Simulation summary

We ran DFT (PBE) on ordered Si0.5Sn0.25Ge0.25 (P4/mmm) and found that its ρ_calc is 5.019 g/cm^3, its average nearest-neighbour interatomic distance is 2.723 Å, its mean interatomic distance between tin and its 6 nearest neighbouring atoms is 2.736 Å and its mean interatomic distance between germanium and its 6 nearest neighbouring atoms is 2.736 Å.

When N at the Ge position in Si4Ge3C (P-43m) (sublattice concentration 1/12) is calculated with DFT (PBEsol), the energy of substitution is -0.09 eV.

We ran DFT (PBEsol) on CoCu2 (P-3m1) (remark: without LO-TO splitting) and found that its maximum zone-center phonon frequency (no LO-TO splitting) is 257 cm^-1.

We ran DFT (r2SCAN) on TiVO4(0 1 0) surface (Cmmm) (6.4-Å-thick slab) and found that its net magnetization is 0.17 μ_B/atom.

We ran DFT (PBE) on VNiSi(1 1 0) surface (F-43m) (5.8-Å-thick slab) and found that its work function φ is 4.57 eV.

We ran PBEsol+D3(BJ) on Al2B2As3Sb(0 1 0) surface (Cm) (7.4-Å-thick slab) and found that its valence band maximum below the vacuum level is 4.86 eV.

Measurements on bulk AlN (P63mc) find a band gap of 6.1 eV. When the (0 0 1) surface plane of aluminum nitride (AlN) (Fm-3m) (10.1-Å-thick slab) is calculated with rVV10, the calculated E_g is 3.05 eV.

We ran DFT (r2SCAN) on a neutral Te vacancy (site 2 of 2) in Zn4SSeTe2 (P3m1) (32-atom cell, from the pure elements) and found that its defect formation energy is 3.13 eV.

We ran rev-vdW-DF2 on a sheet of Sn2CuO3 (P4/nmm) (thickness of 2 layers) and found that its work function φ is 4.43 eV.

When the (110) surface of L10 CoNi (P4/mmm) (8.6 Å film) is calculated with DFT-LDA, the work function φ is 5.18 eV.

When a sheet of ordered Zr0.5Ti0.5SnS4 is calculated with hybrid DFT (HSE06), the valence band maximum below the vacuum level is 7.10 eV.

We ran HSE06@PBE on wurtzite Si0.5Ge0.5(10-10) surface (slab thickness 13.5 Å, H-passivated) and found that its calculated minimum direct energy gap is 1.339 eV.

When Si3Ge2Sn(11-20) surface (P3m1) (slab thickness 6.1 Å, H-passivated) is calculated with DFT (PBE), the valence band maximum below the vacuum level is 4.77 eV.

We ran DFT (PBE) on Cl at the Se position in CdI2-type platinum diselenide (-1.5% biaxial strain in the (0001) plane, 1/18 doping) and found that its near-Fermi-level density of states (DOS, window half-width ≈ 0.4 eV) is 0.293 states/eV per atom.

When Ge at the Si position in beta-silicon nitride (sublattice concentration 1/12) is calculated with SevenNet-l3i5+D3(BJ) (machine-learned potential), the energy of substitution is 2.63 eV.

When Co at the Si position (site 3 of 7) in ordered Ge0.125Si0.875 (P1) (sublattice concentration 1/28) is calculated with DFT (PBE), the calculated largest energy gap near the Fermi level is 0.276 eV and the calculated HOMO-LUMO energy gap ΔE_HL is 0.000 eV.